rock salt SnS (space group Fm-3m, cubic), on the lattice of PbS; CHGNet 0.3.0 (machine-learned potential); single-crystal elastic constant C11 42.92 GPa; single-crystal elastic constant C12 54.73 GPa; single-crystal elastic constant C44 7.16 GPa
MgAu2C2 (space group P-3m1); PET-OMat-S (machine-learned potential); single-crystal elastic constant C11 155.4 GPa; single-crystal elastic constant C12 140.7 GPa; single-crystal elastic constant C13 65.10 GPa; single-crystal elastic constant C33 140.9 GPa; single-crystal elastic constant C44 21.31 GPa
trigonal Ru3Ni2 (space group P-3m1, trigonal); MACE-MPA-0 (machine-learned potential); single-crystal elastic constant C11 204.6 GPa; single-crystal elastic constant C12 297.6 GPa; single-crystal elastic constant C13 121.2 GPa; single-crystal elastic constant C33 369.4 GPa; single-crystal elastic constant C44 14.55 GPa
face-centered cubic Nb; PET-OMat-S (machine-learned potential) (remark: doubtful: the cell is unstable against strain in DFT); single-crystal elastic constant C11 0.59 GPa; single-crystal elastic constant C12 223.7 GPa; single-crystal elastic constant C44 -42.16 GPa
cubic Pt (space group Fm-3m, cubic); GFN1-xTB (tight binding); single-crystal elastic constant C11 198.0 GPa; single-crystal elastic constant C12 188.0 GPa; single-crystal elastic constant C44 -15.77 GPa; vs experimental value: C11 347 GPa (fcc), C12 250.7 GPa (single crystal, 300 K), C44 76.5 GPa (fcc)
cubic LiPt2Ge (space group Fm-3m, cubic); r²SCAN (remark: doubtful: the cell is unstable against strain in DFT); single-crystal elastic constant C11 98.96 GPa; single-crystal elastic constant C12 205.1 GPa; single-crystal elastic constant C44 74.23 GPa
trigonal YAl4BN6 (space group P3m1, trigonal); SevenNet-0 (machine-learned potential); single-crystal elastic constant C11 138.9 GPa; single-crystal elastic constant C12 267.0 GPa; single-crystal elastic constant C13 110.8 GPa; single-crystal elastic constant C33 348.2 GPa; single-crystal elastic constant C44 -421.1 GPa
trigonal PbHfNSb (space group P3m1, trigonal); PET-OMat-S (machine-learned potential); single-crystal elastic constant C11 113.7 GPa; single-crystal elastic constant C12 74.58 GPa; single-crystal elastic constant C13 27.34 GPa; single-crystal elastic constant C33 86.68 GPa; single-crystal elastic constant C44 0.52 GPa
cubic AgAu2Sn (space group F-43m, cubic); PET-OMAD-S (machine-learned potential); single-crystal elastic constant C11 96.07 GPa; single-crystal elastic constant C12 114.9 GPa; single-crystal elastic constant C44 24.10 GPa
cubic YSn2 (space group Fd-3m, cubic); r²SCAN (remark: doubtful: the cell is unstable against strain in DFT); single-crystal elastic constant C11 20.58 GPa; single-crystal elastic constant C12 75.51 GPa; single-crystal elastic constant C44 -7.04 GPa
tetragonal Li2NbSe2 (space group P-4m2, tetragonal); SevenNet-0 (machine-learned potential) (remark: doubtful: the cell is unstable against strain in DFT); single-crystal elastic constant C11 19.72 GPa; single-crystal elastic constant C12 33.30 GPa; single-crystal elastic constant C13 17.60 GPa; single-crystal elastic constant C33 26.83 GPa; single-crystal elastic constant C44 0.75 GPa
cubic AlCu (space group Pm-3m, cubic); PET-OMAD-S (machine-learned potential); single-crystal elastic constant C11 112.1 GPa; single-crystal elastic constant C12 123.4 GPa; single-crystal elastic constant C44 61.64 GPa
tetragonal RuIrGeSi (space group P4mm, tetragonal); MACE-MPA-0 (machine-learned potential); single-crystal elastic constant C11 402.9 GPa; single-crystal elastic constant C12 172.9 GPa; single-crystal elastic constant C13 216.7 GPa; single-crystal elastic constant C33 232.5 GPa; single-crystal elastic constant C44 -90.11 GPa
trigonal Cd3In2 (space group P-3m1, trigonal); PET-OMAD-S (machine-learned potential); single-crystal elastic constant C11 50.63 GPa; single-crystal elastic constant C12 46.01 GPa; single-crystal elastic constant C13 33.89 GPa; single-crystal elastic constant C33 59.63 GPa; single-crystal elastic constant C44 1.18 GPa
rhombohedral Na2CdSe2O6 (space group R-3m, rhombohedral); MACE-MPA-0 (machine-learned potential); single-crystal elastic constant C11 72.90 GPa; single-crystal elastic constant C12 45.51 GPa; single-crystal elastic constant C13 10.75 GPa; single-crystal elastic constant C33 45.86 GPa; single-crystal elastic constant C44 -47.36 GPa
CaF2-type NiSi2; GFN1-xTB (tight binding); single-crystal elastic constant C11 95.96 GPa; single-crystal elastic constant C12 97.46 GPa; single-crystal elastic constant C44 17.49 GPa
Na2O (space group Pn-3m); vdW-DF-C09; single-crystal elastic constant C11 25.53 GPa; single-crystal elastic constant C12 32.74 GPa; single-crystal elastic constant C44 12.98 GPa
Li2O (space group Pn-3m); SevenNet-l3i5 (machine-learned potential) (remark: doubtful: the cell is unstable against strain in DFT); single-crystal elastic constant C11 43.19 GPa; single-crystal elastic constant C12 53.90 GPa; single-crystal elastic constant C44 27.22 GPa
cubic Y4Sb2Te3 (space group P-43m, cubic); PET-MAD-S 1.6 (machine-learned potential); single-crystal elastic constant C11 27.23 GPa; single-crystal elastic constant C12 41.74 GPa; single-crystal elastic constant C44 3.06 GPa
trigonal AlWCO (space group P3m1, trigonal); PET-OMAD-S (machine-learned potential); single-crystal elastic constant C11 239.4 GPa; single-crystal elastic constant C12 254.6 GPa; single-crystal elastic constant C13 183.8 GPa; single-crystal elastic constant C33 252.9 GPa; single-crystal elastic constant C44 -28.32 GPa
cubic LiAg2P (space group Fm-3m, cubic); SevenNet-l3i5 (machine-learned potential); single-crystal elastic constant C11 72.90 GPa; single-crystal elastic constant C12 74.92 GPa; single-crystal elastic constant C44 19.79 GPa
trigonal LaLuO3 (space group P3m1, trigonal); SevenNet-0+D3(BJ) (machine-learned potential); single-crystal elastic constant C11 190.5 GPa; single-crystal elastic constant C12 160.3 GPa; single-crystal elastic constant C13 86.59 GPa; single-crystal elastic constant C33 154.4 GPa; single-crystal elastic constant C44 62.08 GPa
tetragonal KBiO2 (space group P4mm, tetragonal); revPBE+D3(BJ) (remark: doubtful: the cell is unstable against strain in DFT); single-crystal elastic constant C11 59.64 GPa; single-crystal elastic constant C12 100.4 GPa; single-crystal elastic constant C13 24.48 GPa; single-crystal elastic constant C33 36.31 GPa; single-crystal elastic constant C44 26.05 GPa
bcc Ti; MACE-MPA-0 (machine-learned potential) (remark: doubtful: the cell is unstable against strain in DFT); single-crystal elastic constant C11 71.16 GPa; single-crystal elastic constant C12 94.94 GPa; single-crystal elastic constant C44 31.87 GPa